First-principles data

compound; space group; functional; surface energy [J/m2]
(001)-oriented Cr6Ti5MgGe6 surface; Amm2; r²SCAN; 1.9
(111)-oriented Ni2Fe4Y9 surface; P-1; r²SCAN; 1.1